Calculated properties

Calculations on the reaction SiF* → F* + Si* on Si-terminated tetragonal WSi2(112) precovered with 16.9 Si per nm² (1.24 nm² surface supercell) with optB88-vdW//rev-vdW-DF2 (remark: the same calculation in rev-vdW-DF2 missed its lab check on clean surfaces' barriers; the surface itself rearranges; the layer rearranges into a lower form than its reference; the layer has a lower arrangement that the search missed; counts from the reactant's rearranged layer) yield an activation barrier from the adsorbed reactant of 1.47 eV.
With DD-r2SCAN, we obtain for the Al–vacancy complex (Al_Ga–V_Ga) in GaN (total spin moment of 1 μB in the -2 charge state and 0 μB in the -3 charge state) (remark: such barriers missed their lab check, and real ones can be far lower) a classical capture barrier from the configuration-coordinate curves (electron capture at charge -2) of 0.09 eV, a Marcus capture barrier (electron capture at charge -2) of 0.12 eV and a Marcus capture barrier (hole capture at charge -3) of 1.35 eV.
Calculations on wurtzite GaN with Zn on 12.5% of the cation sites and W on 4.17% of the cation sites (stress-free, one quasi-random Ga40Zn6W2N48 cell, uniform polarization reversal through the layered hexagonal structure) with HSE06 on r2SCAN+rVV10 geometries (remark: not checked against measurements) yield a switching barrier of 370.6 meV per formula unit.
Calculations on the aqueous OH⁻ cleavage transition state of the Ta-O bond in the TaO(OH)2-OTaO(OH)2 cluster model of Ta2O5 (no further explicit waters, etchant at 1 mol/L, hydrolysis; at this point: Ta-O breaks) with B3LYP-D4/C-PCM yield a Ta-O distance (bond to the leaving group) of 2.968 Å and a magnitude of the imaginary frequency of 61 cm-1.
Calculations on diffusion of the pair of substitutional Cl and a vacancy on Ru sites along the coincidence interface of RuAl(110) with Ti-terminated TiN(111) (coincidence-site match of 13:21 surface cells, θ = 11.3°, TiN strain 1.7%, -1.2%) with RPBE (remark: the same calculation in r2SCAN missed its lab check; an idealized interface; a path might leave an antisite behind) yield a migration barrier (along [001]) of 3.77 eV, a migration barrier (along [1-10]) of 3.77 eV, a migration barrier in the easiest direction minus the bulk's of 1.62 eV and a migration barrier in the easiest direction minus the bulk's, plus the segregation energy of -0.41 eV.
Calculations on the recoil ejection of HfF from the surface of OH-covered amorphous HfO2 (6.7 nm⁻²) whose OH was then replaced by F at 5.0 nm⁻² (outward normal recoil of the entire HfF group, E = 17.33 eV (3 Hf-O + 2 Hf-F bonds to the substrate, Hf depth 1.91 Å from the topmost atom), 1.19 nm² lateral cell, 0 K, 1 trajectory, ejected fragment = kicked atoms + ligands carried along − any that split off) with r2SCAN molecular dynamics (remark: a learned potential made the glass) yield a force pulling the departing fragment back (at 13.3 fs) of 5.73 eV/Å, a force pulling the departing fragment back (at 26.8 fs) of 8.08 eV/Å, a force pulling the departing fragment back (at 41.8 fs) of 9.14 eV/Å, a force pulling the departing fragment back (at 64.3 fs) of 5.50 eV/Å, a force pulling the departing fragment back (at 94.3 fs) of 2.14 eV/Å and a force pulling the departing fragment back (at 130.3 fs) of 1.63 eV/Å.
Calculations on the isolated Pt adatom on Os(0001) at an A step (square microfacet) with transition-state theory on RPBE with r2SCAN+rVV10's prefactor (remark: the same calculation in r2SCAN+rVV10 missed its lab check on barriers) yield a rate per path of hopping along the step's foot (25 °C) of 0.011 s⁻¹, a rate per path of hopping along the step's foot (100 °C) of 9.3 s⁻¹, a rate per path of hopping along the step's foot (250 °C) of 21000 s⁻¹ and a rate per path of hopping along the step's foot (400 °C) of 1.5e+06 s⁻¹.
With RPBE//rev-vdW-DF2, we obtain for the reaction W((CH3)3CN)* → W(CH3C(CH2)(CH3)N)* + H* on W(110) (remark: a bond is so stretched that an adsorbate may be little more than its pieces; a ligand is bound by another atom than usual; the barrier may be too low, as DFT didn't follow the whole path) an activation barrier from the adsorbed reactant of 0.72 eV.
With DFT (PBEsol), we obtain for a lone Al adatom on an Mn-doped Al(111) surface (1/4 of top-layer sites substituted) (remark: the added element's arrangement is assumed) a distance to the nearest Al atom (at the easiest hop's saddle) of 2.61 Å, a height above the clean surface's outermost atom (at the easiest hop's saddle) of 2.03 Å, a Bader charge (at the easiest hop's saddle) of 0.11 e and a magnitude of its Hirshfeld spin moment (at the easiest hop's saddle) of 0.05 μB.
With r2SCAN ΔSCF on r2SCAN+rVV10 geometries, we obtain for a Sn atom (in C4H12N2Sn; bonded to 2 N, and to 4 O of the surface) of the adsorbed product of the step O-H* + O-Sn(NMe2)3* → (O)2Sn(NMe2)2* + HNMe2 (earlier: Sn(NMe2)4 binds at O-H and loses NMe2 as HNMe2) on hydroxylated β-Ga2O3(010) surface with 5.8 terminal and 5.8 bridging OH groups per nm² (adsorbed at an areal density of 0.73/nm²) (remark: not checked against measurements; the product may have lower forms) a core-level Sn 3d5/2 binding-energy shift (relative to Sn bonded to 4 N in gaseous Sn(NMe2)4) of -0.35 eV, an initial-state part of the Sn 3d5/2 shift (relative to Sn bonded to 4 N in gaseous Sn(NMe2)4) of 0.39 eV and a final-state (screening) part of the Sn 3d5/2 shift (relative to Sn bonded to 4 N in gaseous Sn(NMe2)4) of -0.74 eV.
With r2SCAN ΔSCF on r2SCAN+rVV10 geometries, we obtain for an N atom (in C8H25N4Ti; bonded to H, 2 C and Ti; donating an H bond to O) of reacted Ti(NMe2)4 (turned into C8H25N4Ti (with H from the slab, on O)) on β-Si3N4(0001) with 6.0 OH and 6.0 NH per nm² (coverage 0.67 per nm²) (remark: not checked against measurements; the surface is metastable, as it has a lower form; other products may be lower) a core-level N 1s binding-energy shift (relative to N bonded to 2 C and Ti in gaseous Ti(NMe2)4) of 2.78 eV, an initial-state part of the N 1s shift (relative to N bonded to 2 C and Ti in gaseous Ti(NMe2)4) of 2.95 eV and a final-state (screening) part of the N 1s shift (relative to N bonded to 2 C and Ti in gaseous Ti(NMe2)4) of -0.17 eV.
With binary-encounter-Bethe (BEB) theory on G0W0 levels//ωB97X-D3(BJ), we obtain for gaseous Ta(O)H(OiPr)2 (name: hydridodiisopropoxooxotantalum) (remark: not checked against measurements) an electron-impact ionization rate coefficient (Maxwellian electrons, kT = 2 eV) of 4.1e-16 m³/s, an electron-impact ionization rate coefficient (Maxwellian electrons, kT = 3 eV) of 4e-15 m³/s, an electron-impact ionization rate coefficient (Maxwellian electrons, kT = 5 eV) of 3e-14 m³/s and an electron-impact ionization rate coefficient (Maxwellian electrons, kT = 10 eV) of 1.7e-13 m³/s.